Simulation summary

DFT (PBEsol) run on HfWO4 (P4/mmm, No. 123) finished: ΔE_f = -2.51 eV/atom
rev-vdW-DF2 run on SnMo3Se8 (Imm2) finished: ΔE_f = -0.36 eV/atom
DFT (PBE) run on Ru3Ag (Immm, No. 71) finished: ΔE_f = 0.57 eV/atom
PBE+D3(BJ) run on CaPbPI (Pmm2, No. 25) finished: ΔE_f = -0.67 eV/atom
PET-OMat-S (machine-learned potential) run on TaNb3Co8 (R3m, No. 160) finished: ΔE_f = -0.17 eV/atom
DFT (PBEsol) run on ZrTiN2 (P4/mmm, No. 123) finished: ΔE_f = -1.94 eV/atom
PET-OMat-S (machine-learned potential) run on MgCd2ZnSe4 (Cm) finished: ΔE_f = -0.79 eV/atom
DFT-LDA run on TiNbO4 (I4_1/a, No. 88) (remark: doubtful: it includes the strain energy of another functional's geometry) finished: ΔE_f = -3.08 eV/atom
DFT (PBEsol) run on LiBiS2 (R-3m) finished: ΔE_f = -0.78 eV/atom
DFT-LDA run on TaNbP2 (Cm, No. 8) (remark: doubtful: it includes the strain energy of another functional's geometry) finished: ΔE_f = -1.08 eV/atom
DFT (PBEsol) run on LiNiGa2 (Fm-3m, No. 225) finished: ΔE_f = -0.41 eV/atom
DFT (PBE) run on HfZrSe3Te (P21/m) (remark: doubtful: it includes the strain energy of another functional's geometry) finished: ΔE_f = -1.20 eV/atom
DFT (PBEsol) run on ScCu3Al2O6 (C2/m) finished: ΔE_f = -2.18 eV/atom
DFT (PBEsol) run on LiMnS2 (C2/m, No. 12) (remark: not the ground state) finished: ΔE_f = -0.91 eV/atom
DFT (PBE) run on GeSb2S2Te2 (Imm2, No. 44) finished: ΔE_f = -0.07 eV/atom
PET-OMat-S (machine-learned potential) run on GeSiCSn (P3m1, No. 156) finished: ΔE_f = 0.46 eV/atom